Formula, Space group, Functional, Remark, Electron band mass [m_0]
AgAlSeTe, "I2_12_12_1, no. 24", r2SCAN meta-GGA, -, 0.16
ordered PbSbO2I0.5Br0.5, "Pm, no. 6", mBEEF, -, 0.81
Ag2Bi2O2SSe, "P4mm, no. 99", r2SCAN+D3(BJ), -, 0.24
ordered Au2Sn0.5Si0.5S3, "Cm, no. 8", r2SCAN meta-GGA, -, 0.74
Sc4Se3SCl4, "Fmm2, no. 42", r2SCAN+rVV10, -, 1.85
Ca2HgO3 (calcium mercury oxide), "R-3m, no. 166", r2SCAN meta-GGA, -, 0.89
Mg6S2Te3Se, "P1, no. 1", EV93, -, 0.24
V4Se4Br3Cl, Cm, rVV10, doubtful, 1.97
GaAl2BSb4, "Pm, no. 6", r2SCAN+SOC, -, 0.21
ordered K0.5Na0.5ZnSb, "P-3m1, no. 164", MN15-L, doubtful, 0.50
Cd3Hg2Zn2Se7 (cadmium mercury zinc selenide), "R3m, no. 160", r2SCAN meta-GGA, -, 0.05
InAl2P2As, "I-4m2, no. 119", MS2, doubtful, 0.34
K3SbTe4, "I-43m, no. 217", DFT (PBEsol), doubtful: the gap is so narrow that the bands may be inverted, 0.37
Mg3Zn3SSe2Te3, "Pm, no. 6", r2SCAN+D4, -, 0.18
RbCrTeS, Cm, DFT (PBEsol), doubtful, 0.40
LiAgAl2S4 (lithium silver aluminum sulfide), "I-42m, no. 121", LAK, -, 0.33
Ga3AlN3P, "R3m, no. 160", WC, doubtful: the gap is so narrow that the bands may be inverted, 0.21
ordered GaSbTe0.5S1.5Se, "P1, no. 1", WC, doubtful, 0.33
RbK2I3, P-3m1, vdW-DF, -, 0.34
Na2ZnGeCl6, "R3, no. 146", r2SCAN meta-GGA, -, 0.85
AgKH2 (silver potassium hydride), "R3m, no. 160", DFT-LDA, doubtful, 0.41
ordered LaI2.5Br0.5, "Amm2, no. 38", HSE06+D3(BJ), -, 0.93
CaCdBr2, R-3m, DFT-LDA, -, 0.34
Cd3HgZn2Se6, Cm, optPBE-vdW, doubtful: the gap is so narrow that the bands may be inverted, 0.03